Calculated properties

formula, symmetry, system, theory, cell volume per atom [Å3/atom]
PtCu, P3m1, +1.5% (0001) biaxial strain, DFT (r2SCAN), 13.9
CuInCl4, P2/m, -, PBE+D3(BJ), 23.0